Task: estimate the RPBE at r2SCAN's lattice result for Ca on Hf's site next to N on O's site in monoclinic HfO2 (space group P21/c) (charge +2, at a 3-fold site of O, C1 symmetry).
Answer: mean distance from N to 2 O neighbours (for the defect's N) 1.381 Å